First-principles data

| formula | symmetry | case | functional | density of states within about 0.2 eV of the Fermi energy [states/eV per atom] |
|---|---|---|---|---|
| Sc2InN | Cmcm | (001) surface, 4.5 Å film | HSE12 | 0.308 |
| InPtZr | F-43m | (110) facet, 11.2 Å thick film | PBEsol | 1.135 |
| CuAu | Pm-3m | (110) facet, 10.8 Å thick film | OFR2 | 0.339 |
| Co2Zr2Sc3 | - | (001)-cut slab, slab thickness of about 15 Å, surface indexed in the ordered cell | r2SCAN | 1.216 |